At the r2SCANh level, a substitutional Cu impurity at the Ag site in BiAgCaSr (space group F-43m, #216) (1 in 8) (remark: doubtful) shows a calculated largest eigenvalue gap in the neighborhood of the Fermi level of 0.468 eV and a calculated gap between the highest occupied and lowest unoccupied levels of 0.468 eV.
According to DFT (PBEsol), a substitutional Ru impurity at the Mn site in MnPt (space group P4/mmm, #123) (1 in 16) has an average bond length at the dopant site (12 nearest neighbors) of 2.695 Å and a ΔV_atom/V_atom of 0.011 %.
According to HSEsol, a neutral native Se interstitial in MnCs2Se2 (space group Ibam, #72) (30-atom cell) (remark: not the ground state) has a calculated largest eigenvalue gap in the neighborhood of the Fermi level of 2.471 eV, a calculated gap between the highest occupied and lowest unoccupied levels of 2.471 eV, a total magnetic moment per cell of 30 Bohr magnetons and a maximum site-projected spin moment of 4.515 Bohr magnetons.
According to DD-r2SCANH, a substitutional Ag impurity at the Sr site (12-fold site) in Ruddlesden–Popper Ti2Sr3O7 (space group I4/mmm, #139) (1 in 6) has a calculated largest eigenvalue gap in the neighborhood of the Fermi level of 2.193 eV, a calculated gap between the highest occupied and lowest unoccupied levels of 0.000 eV, a total magnetic moment per cell of 1 Bohr magnetons and a maximum site-projected spin moment of 0.444 Bohr magnetons. In the lab, undoped Ti2Sr3O7 (layered perovskite, I4/mmm) shows a band gap of 3.2 eV.
According to DFT-LDA, a substitutional Sc impurity at the Zr site in zirconium monosulfide (space group P4/nmm, #129) (1 in 16) (remark: doubtful: it includes the strain energy of another functional's geometry) has an energy of substitution of -0.7 eV.
At the r2SCAN+SOC level, TaMgGe (space group P4/nmm, #129) shows a ΔE_f of -0.3 eV per atom.
According to PBEsol+D3(BJ), the (100) GaAg2SrGe surface (space group I4mm, #107) (9.0 Å film) (remark: doubtful: it includes the strain energy of another functional's geometry) has a surface formation energy of 1.4 J/m^2.
At the DFT (PBEsol) level, the (010) Zn2HgCd2S5 surface (space group Cm, #8) (6.0 Å film) shows an electron affinity χ of 4.1 eV.